{"formula": "Ba3Bi2ZnO9", "sg": "P-3m1", "xc": "DFT (r2SCAN)", "remark": "has imaginary modes; may be too low, without LO-TO splitting", "high-frequency edge of the phonon DOS [cm⁻¹]": 629}
{"formula": "LiBeP", "sg": "P4/nmm", "xc": "DFT (r2SCAN)", "high-frequency edge of the phonon DOS [cm⁻¹]": 642, "maximum longitudinal phonon frequency at the Gamma point [cm⁻¹]": 638, "mean phonon frequency [cm⁻¹]": 333, "Debye temperature θ_D from the average phonon frequency [K]": 639, "largest phonon DOS gap [cm⁻¹]": 0, "energy of zero-point lattice vibrations [meV per atom]": 61.9}
{"formula": "Sn3Se4", "sg": "R-3m", "xc": "r²SCAN+rVV10", "high-frequency edge of the phonon DOS [cm⁻¹]": 203, "mean phonon frequency [cm⁻¹]": 109, "Debye temperature θ_D from the average phonon frequency [K]": 210, "largest phonon DOS gap [cm⁻¹]": 16, "energy of zero-point lattice vibrations [meV per atom]": 20.3, "constant-volume specific heat (Cv, 298 K) [J/(g K)]": 0.253}
{"formula": "SrFeIrO5", "sg": "P-1", "xc": "r²SCAN+U", "remark": "may be too low, without LO-TO splitting", "high-frequency edge of the phonon DOS [cm⁻¹]": 755}
{"formula": "o-YMnO3", "xc": "r²SCAN+U", "high-frequency edge of the phonon DOS [cm⁻¹]": 668, "maximum longitudinal phonon frequency at the Gamma point [cm⁻¹]": 668, "mean phonon frequency [cm⁻¹]": 342, "Debye temperature θ_D from the average phonon frequency [K]": 656, "largest phonon DOS gap [cm⁻¹]": 0, "energy of zero-point lattice vibrations [meV per atom]": 63.6}
{"formula": "AgAlSiSe4", "sg": "I-4", "xc": "r²SCAN+rVV10", "high-frequency edge of the phonon DOS [cm⁻¹]": 436, "maximum longitudinal phonon frequency at the Gamma point [cm⁻¹]": 436, "mean phonon frequency [cm⁻¹]": 193, "Debye temperature θ_D from the average phonon frequency [K]": 370, "largest phonon DOS gap [cm⁻¹]": 71, "energy of zero-point lattice vibrations [meV per atom]": 35.9}
{"formula": "EuI2", "sg": "Pbca", "xc": "r²SCAN+rVV10", "high-frequency edge of the phonon DOS [cm⁻¹]": 133, "maximum longitudinal phonon frequency at the Gamma point [cm⁻¹]": 133, "mean phonon frequency [cm⁻¹]": 73, "Debye temperature θ_D from the average phonon frequency [K]": 140, "largest phonon DOS gap [cm⁻¹]": 0, "energy of zero-point lattice vibrations [meV per atom]": 13.6}
{"formula": "ZrPtSi", "sg": "Pnma", "xc": "DFT (r2SCAN)", "remark": "may be too low, without LO-TO splitting", "high-frequency edge of the phonon DOS [cm⁻¹]": 388}